According to RPBE//rev-vdW-DF2, IrCl(CO)3 adsorbed on Ir(111) already carrying 7.8 O adatoms per square nanometre (1.03 nm² cell) (remark: the same calculation in rev-vdW-DF2 missed its lab check on clean surfaces; it may split as it lands) has an E_ads − E_ads(clean surface), positive if weaker of 1.50 eV.
At the r²SCAN with semicore states level, an O atom (bonded to 2 In and 2 Zn at 2.07 to 2.17 Å) in amorphous In-Zn oxide (In:Zn = 1:2) (defect-free, quenched sample 7) (remark: such values missed their lab check; a learned potential made the glass) shows a ¹⁷O quadrupole coupling C_Q (eQV_zz/h) of 2.45 MHz.
At the LAK on r²SCAN geometries level, a Zn atom (bonded to 4 O; to 5 O without the defect; 2.61 Å from the defect) at an O vacancy (charge +2; the missing O was bonded to 2 Ga and 2 Zn; nearest metals Ga at 1.8 Å, Ga at 2.0 Å, Zn at 2.1 Å, Zn at 2.6 Å and Zn at 3.4 Å) in amorphous gallium zinc oxide with an atomic Ga:Zn ratio of 1:1 (remark: such values missed their lab check; a learned potential made the glass) shows a ⁶⁷Zn quadrupolar coupling constant C_Q of 22.6 MHz.
According to r²SCAN on HSE06 geometries, a Li–P defect pair (Li_Ga–P_N) in wurtzite gallium nitride (charge +1, spin 1/2, about C1 symmetry, nucleus: Ga with 3 N at 1.92 to 1.95 Å and 1 P at 2.33 Å, 2.33 Å from the atom with the most spin, mean of 2 alike) (remark: this charge is never the stable one; the isotropic part lacks core polarization; in a test radical the isotropic part was over 25% off the all-electron value) has a Fermi contact term for ⁶⁹Ga of 1.72 MHz and a ⁶⁹Ga anisotropic hyperfine parameter b (A∥ = a + 2b) of 10.6 MHz.
According to transition-state theory on HSE06-D3(BJ)//r²SCAN+rVV10 with a CCSD(T) cluster correction, the etch step (*O)3Si(CH3) + HF(g) + H2O(g) → (*O)3SiF + CH4(g) + H2O(g) (HF replacing CH3, with H2O as the proton's relay) on α-cristobalite SiO2(101) with 4.9 Si-CH3 per nm² (1.63 nm² cell) (remark: r2SCAN+rVV10 missed its lab check on barriers) has a log10 of the rate constant in s⁻¹ for reaction from the adsorbed state at 25 °C of -26.8, a log10 of the rate constant in s⁻¹ for reaction from the adsorbed state at 250 °C of -10.6 and a log10 of the rate constant in s⁻¹ for reaction from the adsorbed state at 600 °C of -2.0.
At the r²SCAN+rVV10 level, the etch step *Si + *NH2 + HBr(g) → *Si-Br + NH3(g) (HBr turning NH2 into NH3; once the site has reacted with 2 HBr) on bare β-Si3N4(0001) (1.50 nm² cell) (remark: a ligand bridges two atoms, which the equation doesn't show; the surface is metastable, as it has a lower form) shows a highest occupied energy level of the slab relative to vacuum after the reaction step and removal of any gaseous product of -6.30 eV, a slab LUMO energy vs. vacuum after reaction, with any gas-phase product removed of -3.49 eV and an outward surface dipole change per cell from before to after the step, with any gas-phase product removed of -0.07 e Å.
According to r²SCAN+rVV10//rev-vdW-DF2, CH3C(CH3)NCHCH adsorbate on NiAl(100), Al-terminated (remark: the same calculation in rev-vdW-DF2 missed its lab check) has a formation energy w.r.t. CH4(g) + NH3(g) + H2(g) of 3.85 eV.
According to HSE06 on r²SCAN geometries, a Ga atom (bonded to 4 O; 3.55 Å from the defect) at an O vacancy holding one H (charge -1; as H on metal; the missing O was bonded to 1 In and 2 Ga; nearest metals Ga at 1.8 Å, In at 2.4 Å, Ga at 2.8 Å, In at 3.4 Å and Ga at 3.5 Å) in a-InGaZnO (In:Ga:Zn = 3:2:1) (remark: such values missed their lab check; a learned potential made the glass; it may ionize in a larger cell; metals trap two of the electrons, and in HSE06 such forms are almost never as stable as charge +1) has a C_Q(⁷¹Ga) of 18.3 MHz.
At the optB88-vdW//rev-vdW-DF2 level, the reaction SiHI2* → SiHI* + I* on Si-terminated Mo5Si3(110) (remark: not checked against measurements) shows a reaction energy relative to isolated adsorbed species, without coadsorbate interactions of -0.58 eV.
At the HSE06 ΔSCF on r²SCAN+rVV10 geometries level, a C atom (in C6H16NSi; bonded to H, 2 C and N; one of 2 alike) of reacted SiH3(NiPr2) (split into C6H16NSi (on Si) and H (on Si)) on Si(100)-p(2×2) (clean, buckled dimers) (coverage 0.85 per nm²) (remark: not checked against measurements; other products may be lower) shows a core-level C 1s binding-energy shift (relative to C bonded to H, N and 2 C in gaseous SiH3(NiPr2)) of 0.00 eV.
At the r²SCAN+rVV10 level, a bilayer of PtSSe (Se-Pt-S from the bottom) on PtSe2 in AbC AcB stacking (sites lettered from the bottom, anions in capitals, strained to a common lattice) (remark: not checked against measurements) shows a VBM energy at 0.24 of the way from Γ to K, with the vacuum level above the slab set to zero of -6.201 eV, a contribution of layer 1 from the bottom to the valence band maximum of 59 %, a contribution of layer 2 from the bottom to the valence band maximum of 41 %, an E_CBM − E_vac(top) at 0.50 of the way from Γ to M of -5.154 eV, a fraction of the CBM state localized on layer 1 from the bottom of 50 % and a fraction of the CBM state localized on layer 2 from the bottom of 50 %.
At the HSE06 level, Mg on Zr's site next to N on O's site in monoclinic ZrO2 (P21/c) (charge 0, spin 1/2, on the O site with 3 Zr at a mean 2.09 Å, about C1 symmetry, nucleus: N with 1 O at 1.37 Å, 2 Zr at 2.24 to 2.26 Å and 1 Mg at 2.39 Å, part of the defect and with the most spin) shows an atomic p spin population ρp (PAW sphere) of 0.471 electrons.
According to B3LYP-D4/C-PCM, the first transition state in the aqueous cleavage of the Si-N bond of Si(OSi(OH)3)(OH)2-NHSiH3 (a cluster model of nitride with silica on it) by HF2⁻ with NH4⁺ (3 further explicit waters, etchant at 1 mol/L, its parts already together, associative path; at this point: Si-F forms) has a length of the Si–N bond to the leaving group of 1.867 Å, an imaginary frequency magnitude of 172 cm^-1, a forming Si–F bond distance of 2.384 Å and a bond angle between the attacking and departing groups of 171 °.
According to binary-encounter-Bethe (BEB) theory on G0W0 levels//ωB97X-D3(BJ), gaseous WFCl4 (name: tetrachlorofluorotungsten) (remark: not checked against measurements) has a total electron impact ionisation cross-section at 10 eV of 0.0697 Å², a total electron impact ionisation cross-section at 12 eV of 0.319 Å², a total electron impact ionisation cross-section at 15 eV of 2.38 Å², a total electron impact ionisation cross-section at 20 eV of 6.95 Å², a total electron impact ionisation cross-section at 30 eV of 13.1 Å² and a total electron impact ionisation cross-section at 50 eV of 18.0 Å².
At the r²SCAN+rVV10 level, the reaction N2H4 → NHNH2* + H* (dissociative adsorption) on bare monoclinic HfO2(-111) (1.31 nm² cell) shows a calculated pre-reaction bandgap of the thin slab with surface states included of 4.52 eV, a calculated electronic gap of the thin slab model with its surface states in the TS structure of 4.40 eV and a calculated thin-slab band gap including surface states with the products adsorbed of 4.26 eV.
At the LAK on r²SCAN geometries level, an O atom (bonded to 2 In, 1 Ga and 1 Zn; 2.71 Å from the defect) at an O vacancy with one H 3.4 Å away (charge -1; as H on metal; the missing O was bonded to 1 Ga and 3 Zn; the metals nearest to the vacant site are Zn at 1.5 Å, Ga at 1.6 Å, Zn at 2.8 Å, Zn at 3.3 Å and Zn at 3.4 Å) in a-InGaZnO (In:Ga:Zn = 1:1:2) (remark: such values missed their lab check; a learned potential made the glass; metals trap two of the electrons, and in HSE06 such forms are almost never as stable as charge +1; the sign means little, as η is near 1) shows a ¹⁷O quadrupole coupling C_Q (eQV_zz/h) of -2.81 MHz.
At the HSE06 level, an O–vacancy defect pair (O_N–V_B) in h-boron nitride (P6_3/mmc) (at the measured lattice, charge -1, spin 1/2, about C2v symmetry, nucleus: O with 2 B at 1.36 to 1.37 Å, part of the defect, 2.71 Å from the atom with the most spin) shows a Fermi contact hyperfine coupling a_iso of ¹⁷O of 6.73 MHz, an axial component of the ¹⁷O hyperfine tensor, (A∥ − A_iso)/2 of 0.27 MHz, a nuclear quadrupole coupling constant of ¹⁷O of 5.91 MHz, an asymmetry of the EFG tensor of 0.87, an integrated spin magnetization in the atom's Voronoi volume of 0.000 electrons and a net s-electron spin within the atom's projector augmented-wave sphere of -0.001 electrons.
According to optB86b-vdW on r²SCAN geometries, vacancy-mediated migration of Li in NiSi2 (nickel disilicide) (Fm-3m) (on Si's site, paired with a vacancy of Si, rich limits set by the pure elements or spontaneous vacancies, ignoring other compounds) (remark: the same calculation in r2SCAN missed its lab check; may not be converged with the cell's size; an upper bound; diffusion in real samples may be far faster) has an activation energy of diffusion with equilibrium vacancies, Ni-rich of 1.58 eV and an activation energy of diffusion with equilibrium vacancies, Si-rich of 2.07 eV.
According to r²SCAN, C migration by the interstitial mechanism in Hf (P63/mmc) (at the highest saddle for diffusion in three dimensions, C next to 5 Hf) (remark: rough, from a coarse k-mesh) has a defect relaxation volume of 8.4 Å^3.
At the harmonic transition-state theory on rev-vdW-DF2 level, Cl–H bond cleavage in HCl* on Si-terminated Mo3Si(110) precovered to 11.8 O per nm² (1.35 nm² cell) (remark: this method missed its lab check on clean surfaces' barriers; the surface itself rearranges; an adsorbed state may be short-lived; the layer has a lower arrangement that the search missed) shows a log₁₀ of the forward rate constant kf (s⁻¹) at 200 °C of 5.6, a log₁₀ of the forward rate constant kf (s⁻¹) at 300 °C of 6.9 and a log₁₀ of the forward rate constant kf (s⁻¹) at 400 °C of 7.7.
According to GGA-PBEsol, LiRh3 (Imm2) (remark: not checked against measurements) has a (ρ₀λ)_a, constant mean free path of 4.72 ×10⁻¹⁶ Ω m², a resistivity–mean free path product for transport along b, constant-λ approximation of 9.32 ×10⁻¹⁶ Ω m², a resistivity–mean free path product for transport along c, constant-λ approximation of 7.05 ×10⁻¹⁶ Ω m² and a direction-averaged ρ₀λ product (constant mean free path approximation) of 6.51 ×10⁻¹⁶ Ω m².
At the ωB97M-V/SMD//B3LYP-D4 level, the aqueous reaction Zn(OH)(H2O)2-OZn(OH)(H2O)2 + H2SO4 (Zn-O scission, cluster model of In, Ga, Zn or Sn oxide, e.g. IGZO, ITO) (3 further explicit waters, etchant at 1 mol/L, its parts already together, a path on which the metal first binds the new group) (remark: this method missed its lab check; includes the metal's uptake of water; the metal may hold too few waters; forms with a further bridge, which can be much lower, were left out) shows a relative electronic energy of TS2 (Zn-O scission, separated reactants as zero) of -173.7 kJ mol⁻¹.
At the r²SCAN + harmonic transition-state theory level, a Si-centred dangling bond with O₂Si back-bonds near the interface of SiO2 grown on Si(110) (1.4 Å into the amorphous SiO2 from interface 1, total charge 0, reaction: Si-F + H2O → Si-OH + HF) (remark: one path at one site in one model; a route with other bond changes is lower; the products have a lower arrangement; only H's modes are counted, with one too many at the saddle; no tunnelling; not checked against measurements) shows a H/D KIE for the reverse step at 125 °C of 1.8 and a H/D KIE for the reverse step at 400 °C of 1.3.
At the ωB97M-V//r²SCAN+rVV10 level, the reaction Zn(C2H5)2(g) → ZnC2H5* + C2H5* (dissociative adsorption; ZnC2H5 goes to the Sb atom and C2H5 to the Al atom) at two bonded surface atoms (bare Al and bare Sb) on bare AlSb(110) surface (1.61 nm² cell) (remark: not checked against measurements) shows a pre-reaction adsorption energy, negative when bound of -1.29 eV and a reaction energy relative to the separated reactants of -1.77 eV.